crystal, space group, theory, remark, result
hexagonal NbIr3, "P63/mmc, hexagonal", r²SCAN+rVV10, doubtful: it includes the strain energy of another functional's geometry, energy of formation -0.65 eV/atom
tetragonal KAg2SbSe4, "I-42m, tetragonal", hybrid DFT (HSE06), -, energy of formation -0.46 eV/atom
Ga2Al2As3Bi, Fmm2, WC, -, energy of formation -0.25 eV/atom
AuPd2Zn, I4/mmm, TM, -, volume 15.0 Å³/atom